We ran vdW-DF-C09 on the (1 0 0) facet of Ti₂Mo₂CN (#119) (4.2 Å thin film) and found that its vacuum work function is 3.6 eV.
When the (010) surface of Nb2CN (C2/m) (7.9 Å film) is calculated with DFT (r2SCAN), the vacuum work function is 3.6 eV.